Computed values

1. TaRhCu3Ni (R3m): MACE-MPA-0 (machine-learned potential) VRH shear modulus G 86.69 GPa, Hill Young's modulus E_H 227.4 GPa, maximum phonon frequency at Γ (simulation cell) 350.7 cm-1, mixing enthalpy with respect to F-43m TaRhNi4 and F-43m TaRhCu4 5.487 meV atom⁻¹, Poisson's ratio (Hill) 0.311, longitudinal wave velocity of the polycrystalline aggregate 5.216 km/s
2. C15 Co2Nb: TM electronic DOS in a window of about ±0.4 eV centered on the Fermi energy 1.502 states/eV per atom
3. Hf5MnFe4 (P4/mmm), (110) surface, 6.6 Å film: PBEsol electronic DOS in a window of about ±0.2 eV centered on the Fermi energy 1.118 states/eV per atom, electron spin polarization in an energy window around E_F -39.36 %, highest spin magnetic moment among all atomic sites 2.565 Bohr magnetons
4. PtGaSi (P4/nmm), neutral Si vacancy, 24-atom cell: MS0 electronic DOS in a window of about ±0.4 eV centered on the Fermi energy 0.384 states/eV per atom